First-principles data

We ran HSE06 hybrid DFT on Lu$_2$LiCsO$_4$ (R-3m, no. 166) and found that its calculated minimum vertical gap between the valence and conduction bands is 4.36 eV, its ρ$_{calc}$ is 7.88 g cm⁻³ and its energy above the convex hull of competing phases is 73 meV atom⁻¹.

We ran HSE06 hybrid DFT on Y$_2$TlCl$_7$ (Cm, no. 8) and found that its calculated minimum vertical gap between the valence and conduction bands is 5.35 eV, its ρ$_{calc}$ is 3.45 g cm⁻³ and its energy above the convex hull of competing phases is 42 meV atom⁻¹. As measured, Y2TlCl7 (phase not stated) has a density of 3.77 g/cm³ (single crystal, 5% Ce-doped).

When Pt$_2$CsTe$_3$ (R-3m, no. 166) is calculated with HSE06 hybrid DFT, the calculated minimum vertical gap between the valence and conduction bands is 1.11 eV.

When Ag$_2$CO$_3$ (Cmcm, no. 63) is calculated with HSE06 hybrid DFT, the calculated minimum vertical gap between the valence and conduction bands is 2.69 eV.